Calculated properties

With r2SCAN meta-GGA, we obtain for Ti4Co7Ge6 (space group Im-3m) a volume of 13.0 A^3/atom.